DFT results

We ran r²SCAN on TiSrSi2O7 (space group Cmcm, No. 63) and found that its electron density of states mass is 7.4 m_e, its effective density of conduction states at 300 K is 5.1e+20 per cm³, its distance to the next conduction band is 0.00 eV, its hole mass is 1.6 m_e, its hole density of states mass is 4.9 m_e and its effective density of valence states at 300 K is 2.8e+20 per cm³.
We ran r²SCAN on InIr4Se8 (space group F-43m) and found that its electrons per atom (filled shells, In 5s) is 1.1, its band centre from the Fermi level (filled shells, In 5s) is -5.98 eV, its electrons per atom (filled shells, In 5p) is 1.5, its electrons per atom (filled shells, Ir 5d) is 7.7, its band centre from the Fermi level (filled shells, Ir 5d) is -2.49 eV and its electrons per atom (filled shells, Se 4p) is 4.3.
When LaB2O4F (space group Pbca) is calculated with r²SCAN, the r2SCAN gap without the coupling is 5.87 eV.
We ran r²SCAN on SnPd12La4 (space group Im-3m, No. 229) and found that its states at the Fermi level per eV per atom of its element (La 5d) is 0.29, its states at the Fermi level per eV per atom of its element (La 4f) is 0.040, its states at the Fermi level per eV per atom of its element (Pd 4d) is 0.13, its states at the Fermi level per eV per atom of its element (Sn 5s) is 0.017 and its states at the Fermi level per eV per atom of its element (Sn 5p) is 0.70.
We ran r²SCAN on Be3Na4O5 (space group C2/c, No. 15) and found that its mean electron mass is 0.51 electron masses.
When W8Zr3Hf (space group R3m, No. 160) is calculated with r²SCAN, the unscreened plasma energy of free electrons is 4.57 eV, the lowest plasmon is 20.50 eV, the sunlight absorbed by an opaque piece is 42 %, the daylight through a 10 nm film is 12 %, the width of hyperbolic range is 0.00 eV and the mean interband ε2 from 800 to 2500 nm is 27.
We ran r2SCAN+rVV10 on La4SiAsS2 (space group P2/m, No. 10) and found that its mean Bader basin volume (La) is 23.1 Å³, its mean Bader basin volume (Si) is 34.9 Å³, its mean Bader basin volume (As) is 34.3 Å³ and its mean Bader basin volume (S) is 30.2 Å³.
We ran r²SCAN on RhCeSi (space group Pnma, No. 62) and found that its electrons per atom (filled shells, Ce 5d) is 2.4, its band centre from the valence band top (filled shells, Ce 5d) is -2.68 eV, its electrons per atom (filled shells, Ce 4f) is 1.1, its band centre from the valence band top (filled shells, Ce 4f) is -0.52 eV, its electrons per atom (filled shells, Rh 4d) is 8.3 and its band centre from the valence band top (filled shells, Rh 4d) is -3.11 eV.